{"compound": "gas-phase reaction CH3C(CH2)NH2 → CH2C(CH2)NH2 + H", "method": "a collision-limit estimate on CCSD(T)//PBE0-D3(BJ) with Lindemann falloff", "remark": "not checked against measurements; the program warned about an electronic state", "log10(k_max / s⁻¹) at 300 °C in 100 Pa N2, with k_max an upper bound on the rate constant": -17.6}
{"compound": "gas-phase reaction CH2CCHNH2 → CH2CCH + NH2", "method": "a collision-limit estimate on r2SCAN-D4//PBE0-D3(BJ) with Lindemann falloff", "remark": "not checked against measurements", "log10(k_max / s⁻¹) at 300 °C in 100 Pa N2, with k_max an upper bound on the rate constant": -9.6}
{"compound": "gas-phase reaction Pt(CH3)3Cp → Pt(CH3)2Cp + CH3", "method": "a collision-limit estimate on PBE0-D3(BJ) with Lindemann falloff", "remark": "not checked against measurements", "log10(k_max / s⁻¹) at 300 °C in 100 Pa N2, with k_max an upper bound on the rate constant": -0.5}
{"compound": "gas-phase reaction Al(CH3)Cl2 → Al(CH3)Cl + Cl", "method": "a collision-limit estimate on ωB97M(2)//PBE0-D3(BJ) with Lindemann falloff", "remark": "not checked against measurements", "log10(k_max / s⁻¹) at 300 °C in 100 Pa N2, with k_max an upper bound on the rate constant": -28.5}